First-principles data

At the PBE0 level, MgAu2F8 [C2/m, #12] shows a theoretical minimum direct energy gap of 4.503 eV.